Cu3GaS4 [Pmn21]; r²SCAN; formation energy -0.50 eV atom⁻¹
Pt3Zn2O8 [C2/m]; r²SCAN; formation energy -0.90 eV atom⁻¹
V6TiO8 [I-42m]; r2SCAN+U; formation energy -2.37 eV atom⁻¹
CePd3Se4 [Pm-3n]; r²SCAN; formation energy -0.97 eV atom⁻¹
MgGa2SnAs4 [I-4]; r2SCAN+rVV10; formation energy -0.40 eV atom⁻¹
MoTi3C3 [Cmcm]; r²SCAN; formation energy -0.76 eV atom⁻¹
Co3Fe3Ti2 [P-6m2]; r²SCAN; formation energy -0.03 eV atom⁻¹
InZn2LiTe4 [I-42m]; HSE; formation energy -0.69 eV atom⁻¹
MgSi5C5 [P3m1]; r²SCAN; formation energy -0.23 eV atom⁻¹
HgCsSbTe3 [P21/c]; r²SCAN; formation energy -0.53 eV atom⁻¹
Mg3TeSe2 [Cc]; r2SCAN+rVV10; formation energy -1.30 eV atom⁻¹
MgNb2Ru4Sn [R-3m]; r²SCAN; formation energy -0.41 eV atom⁻¹